With HSE06+D3(BJ), we obtain for tetragonal TeO₂ (P4₂/mbc) a theoretical band gap of 4.8 eV. Experiment gives TeO2 (amorphous) an optical gap of 3.37 eV.
Calculations on tetragonal LaAg₂Al₂ (I4/mmm) ([110] axis strained uniaxially by +3%) with rev-vdW-DF2 yield a volume of 22 Å³ per atom.